First-principles data

[DFT-LDA] Ta3Ir5 [Pbam]: density of states within about 0.4 eV of the Fermi energy = 0.685 states/eV per atom
[GGA-PBEsol] MgZnO2(1 0 0) [Pmma], 10.6 Å thin film: electron affinity (EA) = 2.89 eV
[PET-MAD-S 1.6+D3(BJ) (machine-learned potential)] InAt3 [C2/m]: lowest zone-center optical phonon frequency (negative if imaginary) = 27.94 cm-1
[r²SCAN] Hf3ZrPd4Ge4 [Cm]: density of states within about 0.4 eV of the Fermi energy = 0.240 states/eV per atom, mixing enthalpy with respect to P63mc ZrPdGe and P63mc HfPdGe = -0.496 meV/atom
[r2SCAN+rVV10] Ni3In4(1 1 0) [C2/m], 11.6 Å thin film: electron work function = 4.27 eV
[PBEsol+U] Zn3Se2Te [I-4m2]: electron band mass = 0.10 m_0
[DFT-LDA] CsYSnCl6 [P312] (remark: doubtful): orientationally averaged effective hole mass (harmonic average) = 5.329 m_0
[HSE] ZrCoSi [P4/nmm], As_Si, 1/8 substitution: substitutional energy = -0.30 eV
[rVV10] CeAu4Zn2(1 0 0) [I4/mmm], 3.5 Å thin film: computed bandgap = 0.00 eV
[GGA-PBEsol] In2PAs [Cm], neutral As_In (site 2 of 4), 32-atom cell, μ_i = μ_i(pure element): formation energy E_f = 1.69 eV
[r2SCAN+SOC] Sc4AgZn [P4/mmm]: formation energy = -0.20 eV/atom
[HSE] CoNiCuAl3(1 1 0) [P4mm], 8.1 Å thin film: net spin moment = 0.21 μ_B/atom